DFT results

[DFT (r2SCAN)] AgRhZr4 in Cmmm, No. 65: product of resistivity and electron mean free path along the least favourable axis = 20.9 ×10⁻¹⁶ Ω m²
[r2SCAN+rVV10] Ni2TaTe2 in Pnma, No. 62: product of resistivity and electron mean free path along the least favourable axis = 406 ×10⁻¹⁶ Ω m²
[DFT (r2SCAN)] Sr5Ca2Sn3N2 in Cmmm: product of resistivity and electron mean free path along the least favourable axis = 405 ×10⁻¹⁶ Ω m²
[DFT (r2SCAN)] Zn5Pd6As in Immm, No. 71: product of resistivity and electron mean free path along the least favourable axis = 24.8 ×10⁻¹⁶ Ω m²
[DFT (r2SCAN)] Pt3Pd7 in C2/m, No. 12: product of resistivity and electron mean free path along the least favourable axis = 6.96 ×10⁻¹⁶ Ω m², degree of spin polarization of the current = 3 %
[DFT (r2SCAN)] AuSc2Se in R-3m, No. 166: product of resistivity and electron mean free path along the least favourable axis = 20.2 ×10⁻¹⁶ Ω m²
[DFT (r2SCAN)] Zn8Pt2Co in Immm, No. 71: product of resistivity and electron mean free path along the least favourable axis = 22.7 ×10⁻¹⁶ Ω m²
[DFT (r2SCAN)] CuTi6Se2 in P-62m, No. 189: product of resistivity and electron mean free path along the least favourable axis = 72.7 ×10⁻¹⁶ Ω m²
[DFT (r2SCAN)] Ga2NiCa in Cmcm, No. 63: product of resistivity and electron mean free path along the least favourable axis = 18.7 ×10⁻¹⁶ Ω m²
[r2SCAN+rVV10] TiCu2Na2Te4 in C2/m, No. 12: product of resistivity and electron mean free path along the least favourable axis = 367 ×10⁻¹⁶ Ω m²
[DFT (r2SCAN)] AgPd3Sc4 in P4/mmm, No. 123: product of resistivity and electron mean free path along the least favourable axis = 8.99 ×10⁻¹⁶ Ω m²
[DFT (r2SCAN)] AuZr in P4/mmm, No. 123: product of resistivity and electron mean free path along the least favourable axis = 9.44 ×10⁻¹⁶ Ω m²